{"formula": "monoclinic Ag-Cu-Sn compound Ag9Cu3Sn4", "sg": "Pm, #6", "case": "(010) biaxial strain, ε = -3%", "xc": "PBEsol", "remark": "doubtful", "energy difference ΔE with respect to the unstrained lattice [meV atom⁻¹]": 15.92}
{"formula": "hexagonal Ni-Au-In compound Ni3AuIn2", "sg": "P6/mmm, #191", "case": "(0001) biaxial strain, ε = -1.6%", "xc": "PET-OMat-S (machine-learned potential)", "energy difference ΔE with respect to the unstrained lattice [meV atom⁻¹]": 6.327, "mean biaxial stress (tension positive) [GPa]": -3.881}
{"formula": "cubic Zr-Pt compound ZrPt7", "sg": "Fm-3m, #225", "case": "ε = +3% along [111], all other strain components zero", "xc": "MACE-MPA-0 (machine-learned potential)", "energy difference ΔE with respect to the unstrained lattice [meV atom⁻¹]": 14.92, "σ (uniaxial, tension positive) [GPa]": 9.523}
{"formula": "tetragonal neptunium nickel silicide (NpNi2Si2)", "sg": "I4/mmm, #139", "case": "+2.25% (110) biaxial strain, out-of-plane dimension fixed", "xc": "PBEsol", "remark": "doubtful", "energy difference ΔE with respect to the unstrained lattice [meV atom⁻¹]": 15.83, "mean biaxial stress (tension positive) [GPa]": 7.315}
{"formula": "tetragonal BaRuPF", "sg": "P4/nmm, #129", "case": "under uniaxial strain of +1% in the [100] direction", "xc": "PET-MAD-S 1.6 (machine-learned potential)", "energy difference ΔE with respect to the unstrained lattice [meV atom⁻¹]": 0.695, "σ (uniaxial, tension positive) [GPa]": 1.172}
{"formula": "trigonal zirconium molybdenum oxide (ZrMo2O8)", "sg": "P-3m1, #164", "case": "under uniaxial strain of -1% in the [11-20] direction", "xc": "rev-vdW-DF2", "energy difference ΔE with respect to the unstrained lattice [meV atom⁻¹]": 0.284, "σ (uniaxial, tension positive) [GPa]": -0.487}
{"formula": "ZrSiTe", "case": "atomically thin sheet, +3% uniaxial strain along the shortest lattice vector", "xc": "LDA", "remark": "doubtful", "energy difference ΔE with respect to the unstrained lattice [meV atom⁻¹]": 10.40}
{"formula": "tetragonal BaTiO3", "sg": "P4mm, #99", "case": "under uniaxial strain of -1.2% in the [110] direction", "xc": "LDA", "energy difference ΔE with respect to the unstrained lattice [meV atom⁻¹]": 1.716, "σ (uniaxial, tension positive) [GPa]": -3.610}
{"formula": "rhombohedral Nb-V-Mo compound Nb2V3Mo", "sg": "R-3m, #166", "case": "(0001) biaxial strain, ε = -2%", "xc": "mBEEF", "energy difference ΔE with respect to the unstrained lattice [meV atom⁻¹]": 11.48, "mean biaxial stress (tension positive) [GPa]": -6.269}
{"formula": "K4CdCl6", "sg": "R-3c", "case": "+3% biaxial strain in the (0001) plane, other dimensions held", "xc": "PBEsol", "energy difference ΔE with respect to the unstrained lattice [meV atom⁻¹]": 5.173, "mean biaxial stress (tension positive) [GPa]": 1.058}
{"formula": "rhombohedral Ga7As6Sb", "sg": "R3m, #160", "case": "(0001) biaxial strain, ε = +2%", "xc": "PBEsol", "energy difference ΔE with respect to the unstrained lattice [meV atom⁻¹]": 7.942, "mean biaxial stress (tension positive) [GPa]": 2.717}
{"formula": "orthorhombic ordered Hg0.4Cd0.6Se0.8Te0.2", "sg": "Imm2, #44", "case": "(100) biaxial strain, ε = +2%", "xc": "MACE-MPA-0 (machine-learned potential)", "energy difference ΔE with respect to the unstrained lattice [meV atom⁻¹]": 4.966, "mean biaxial stress (tension positive) [GPa]": 1.250}